Computed values

* orthorhombic CuGeIrS4 in Imma, #74: r2SCAN meta-GGA Pugh ratio (K/G) 1.77, longitudinal speed of sound 5.51 km/s, speed of sound (transverse waves) 3.13 km/s, Debye sound velocity v_D 3.48 km/s, Debye temp. 400 K, lower limit of lattice thermal conductivity 0.98 W m⁻¹ K⁻¹
* monoclinic Tl2Ba2AgO6 in C2/m, #12: r2SCAN meta-GGA mean atomic volume 17.4 Å³/atom